DFT results

Within LAK on r2SCAN geometries, a Zn atom (bonded to 5 O at 1.96 to 2.30 Å) in amorphous InGaZnO4 (defect-free, quenched sample 3) (remark: such values missed their lab check; a learned potential made the glass) is found to have a ⁶⁷Zn C_Q of 26.9 MHz.